Task: estimate the PBEsol result for the B_i defect in cubic zinc(II) sulfide (in the lowest form on its migration path) (remark: a rival form or path lies close; not checked against measurements).
Answer: relaxation volume for q = +3, E_F at the VBM 38.8 Å³ and V_rel (q = +3, E_F = CBM) 65.0 Å³

Task: estimate the DD-r²SCAN result for Si on C's site next to vanadium (V, which isn't a vacancy) on Si's site in 4H-SiC in P63mc (in its lowest form at each charge) (remark: not checked against measurements).
Answer: relaxation volume for q = -1, E_F at the VBM 18.6 Å³, V_rel (q = -1, E_F = CBM) 18.1 Å³, slope of defect formation energy vs. (001) biaxial tensile strain, charge state -1, Fermi level at VBM -572 meV/% and strain derivative of the defect formation energy under uniaxial tension along [100], charge state -1, Fermi level at the VBM -228 meV/%

Q: What does r2SCAN give for Hf on Al's site next to Si on Al's site in wurtzite AlN in P63mc (in its lowest form at each charge) (remark: not checked against measurements)?
A: The relaxation volume for q = +1, E_F at the VBM is 5.6 Å³, the V_rel (q = +1, E_F = CBM) is 12.3 Å³, the slope of defect formation energy vs. (001) biaxial tensile strain, charge state +1, Fermi level at VBM is -91 meV/%, the strain derivative of the defect formation energy for uniaxial stress along [100] (tensile strain positive), charge state +1, E_F at the VBM, minimum over defect orientations is -69 meV/% and the strain coefficient of the formation energy (tension positive) for uniaxial loading along [100] with free lateral relaxation, most positive over orientations, charge +1, Fermi level at E_V is -10 meV/%.

Q: What does r2SCAN give for Hf on Al's site next to interstitial H in θ-Al2O3 in C2/m (in its lowest form at each charge) (remark: not checked against measurements)?
A: The relaxation volume for q = -1, E_F at the VBM is 15.6 Å³ and the V_rel (q = -1, E_F = CBM) is 8.4 Å³.

Q: What does DD-r²SCAN give for the Ni_Ge defect in germanium-I (in its lowest form at each charge) (remark: the spin is unsure)?
A: The relaxation volume in charge state 0 is -7.3 Å³, the (dE_f/dε_∥)_min over orientations, (001) biaxial strain, tension positive, q = 0 is 28 meV/%, the max. slope of formation energy vs. (001) biaxial tensile strain across orientational variants of the defect, charge 0 is 75 meV/%, the dE_f/dε for uniaxial stress ∥ [110] (ε > 0 in tension, q = 0, min. over orientations) is 14 meV/% and the maximum ∂E_form/∂ε over orientations, uniaxial tension along [110] with lateral relaxation, charge state 0 is 37 meV/%.

Q: What does r2SCAN give for P_i diffusion in HfN (hafnium(III) nitride) in Fm-3m (at rest P takes a site of N and pushes that atom out, at the highest saddle for diffusion in three dimensions, P next to 2 N and 2 Hf) (remark: rough, from a coarse k-mesh)?
A: The relaxation volume is 22.8 Å³.

Q: What does DD-r²SCAN give for the Ga_i–In_Ga complex in hexagonal gallium mononitride (in its lowest form at each charge) (remark: not checked against measurements)?
A: The relaxation volume for q = +3, E_F at the VBM is 21.5 Å³, the V_rel (q = +3, E_F = CBM) is 39.6 Å³, the slope of defect formation energy vs. (001) biaxial tensile strain, charge state +3, Fermi level at VBM is -533 meV/%, the strain derivative of the defect formation energy for uniaxial stress along [100] (tensile strain positive), charge state +3, E_F at the VBM, minimum over defect orientations is -194 meV/% and the strain coefficient of the formation energy (tension positive) for uniaxial loading along [100] with free lateral relaxation, most positive over orientations, charge +3, Fermi level at E_V is -172 meV/%.

Task: estimate the PBEsol result for interstitial Ag in alpha-quartz GeO2 in P3121 (in the lowest form on its migration path) (remark: not checked against measurements).
Answer: relaxation volume for q = +1, E_F at the VBM 17.6 Å³ and V_rel (q = +1, E_F = CBM) 22.6 Å³

Q: What does DD-r²SCAN give for the C_As–Be_B complex in c-boron monoarsenide (in its lowest form at each charge) (remark: not checked against measurements)?
A: The relaxation volume for q = -1, E_F at the VBM is -10.3 Å³, the V_rel (q = -1, E_F = CBM) is -9.3 Å³, the slope of defect formation energy vs. (001) biaxial tensile strain, charge state -1, Fermi level at VBM is 143 meV/%, the strain derivative of the defect formation energy for uniaxial stress along [110] (tensile strain positive), charge state -1, E_F at the VBM, minimum over defect orientations is 65 meV/% and the strain coefficient of the formation energy (tension positive) for uniaxial loading along [110] with free lateral relaxation, most positive over orientations, charge -1, Fermi level at E_V is 75 meV/%.

Q: What does r2SCAN give for the Zr_i defect in sinoite (disilicon dinitride oxide) (in the lowest form on its migration path) (remark: not checked against measurements)?
A: The relaxation volume for q = +2, E_F at the VBM is 0.5 Å³ and the V_rel (q = +2, E_F = CBM) is 21.8 Å³.

Q: What does r2SCAN give for Y on Hf's site next to Y on Hf's site in HfO2 in Pca21 (in its lowest form at each charge) (remark: not checked against measurements)?
A: The relaxation volume in charge state 0 is 18.6 Å³, the dE_f/dε for biaxial strain in the (001) plane, tension positive, q = 0 is -322 meV/% and the formation energy change per unit tensile strain under [100] uniaxial stress, defect charge 0 is -57 meV/%.

Q: What does DD-r²SCAN give for Sc on Hf's site next to a vacancy of O in HfZrO4 in Pc (an ordered alloy, in its lowest form at each charge) (remark: not checked against measurements)?
A: The relaxation volume for q = +1, E_F at the VBM is 0.5 Å³, the V_rel (q = +1, E_F = CBM) is 2.6 Å³, the slope of defect formation energy vs. (001) biaxial tensile strain, charge state +1, Fermi level at VBM is 44 meV/% and the strain derivative of the defect formation energy under uniaxial tension along [100], charge state +1, Fermi level at the VBM is 11 meV/%.

Q: What does HSEsol give for Cl on O's site next to a vacancy of O in Cu2O in Pn-3m (in its lowest form at each charge) (remark: not checked against measurements)?
A: The relaxation volume in charge state 0 is -9.6 Å³.

Q: What does HSE06 give for Ga on Zr's site next to a vacancy of O in monoclinic ZrO2 in P21/c (in its lowest form at each charge) (remark: not checked against measurements)?
A: The relaxation volume for q = +1, E_F at the VBM is -3.7 Å³, the V_rel (q = +1, E_F = CBM) is -4.2 Å³, the slope of defect formation energy vs. (001) biaxial tensile strain, charge state +1, Fermi level at VBM is 130 meV/% and the strain derivative of the defect formation energy under uniaxial tension along [100], charge state +1, Fermi level at the VBM is 45 meV/%.

Task: estimate the r2SCAN result for the Rh_Nb defect in Nb (columbium) in Im-3m (remark: the same calculation in PBEsol missed its lab check).
Answer: relaxation volume -5.6 Å³, rate of change of formation energy with (110) in-plane biaxial tensile strain 29 meV/% and dE_f/dε (uniaxial stress ∥ [100], tensile ε > 0) 19 meV/%

Q: What does r2SCAN give for Ga on In's site next to interstitial F in bixbyite In2O3 in Ia-3 (in its lowest form at each charge) (remark: not checked against measurements)?
A: The relaxation volume for q = -1, E_F at the VBM is -2.1 Å³, the V_rel (q = -1, E_F = CBM) is -7.5 Å³, the (dE_f/dε_∥)_min over orientations, (001) biaxial strain, tension positive, q = -1, E_F = E_VBM is 17 meV/%, the biaxial strain coefficient of the defect formation energy ((001) plane, tensile positive), highest value over all orientations, charge state -1, Fermi energy at the valence-band edge is 29 meV/%, the strain derivative of the defect formation energy for uniaxial stress along [110] (tensile strain positive), charge state -1, E_F at the VBM, minimum over defect orientations is -27 meV/% and the strain coefficient of the formation energy (tension positive) for uniaxial loading along [110] with free lateral relaxation, most positive over orientations, charge -1, Fermi level at E_V is 38 meV/%.

Q: What does DD-r²SCAN give for the V_Sn–Ta_Sn complex in rutile tin(IV) oxide (in its lowest form at each charge) (remark: not checked against measurements)?
A: The relaxation volume for q = -2, E_F at the VBM is 6.3 Å³ and the V_rel (q = -2, E_F = CBM) is -10.9 Å³.

Q: What does r2SCAN give for He at a vacancy trap on the Mo sublattice of Mo3Si (trimolybdenum silicide) in Pm-3n (He next to 2 Mo and 4 Si) (remark: rough, from a coarse k-mesh)?
A: The relaxation volume is -3.6 Å³.

Q: What does HSE06 give for the Hf_Ga–Ca_Ga complex in monoclinic gallia (in its lowest form at each charge) (remark: not checked against measurements)?
A: The relaxation volume for q = +1, E_F at the VBM is 21.4 Å³ and the V_rel (q = +1, E_F = CBM) is 28.8 Å³.

Task: estimate the HSE06 result for the H_i–Se_As complex in zinc-blende gallium monoarsenide (in its lowest form at each charge).
Answer: relaxation volume in charge state 0 7.2 Å³, dE_f/dε for biaxial strain in the (001) plane, tension positive, q = 0 -37 meV/%, dE_f/dε for uniaxial stress ∥ [110] (ε > 0 in tension, q = 0, min. over orientations) -25 meV/% and maximum ∂E_form/∂ε over orientations, uniaxial tension along [110] with lateral relaxation, charge state 0 -11 meV/%

Q: What does r2SCAN give for the C_O–C_O complex in α-quartz silicon(IV) oxide (in its lowest form at each charge) (remark: depends on the cell's size; not checked against measurements)?
A: The relaxation volume for q = -1, E_F at the VBM is -4.2 Å³ and the V_rel (q = -1, E_F = CBM) is -19.2 Å³.

Q: What does HSE06 give for interstitial Pt in HfSiO4 in I41/amd (in the lowest form on its migration path) (remark: not checked against measurements)?
A: The relaxation volume in charge state 0 is 11.7 Å³.

Task: estimate the PBEsol result for interstitial Pt in wurtzite BeO in P63mc (in the lowest form on its migration path) (remark: a rival form or path lies close; not checked against measurements).
Answer: relaxation volume in charge state 0 25.1 Å³

Q: What does DD-r²SCAN give for Sb on In's site in zinc-blende InP in F-43m (in its lowest form at each charge)?
A: The relaxation volume in charge state 0 is 12.3 Å³, the dE_f/dε for biaxial strain in the (001) plane, tension positive, q = 0 is -49 meV/% and the formation energy change per unit tensile strain under [110] uniaxial stress, defect charge 0 is -25 meV/%.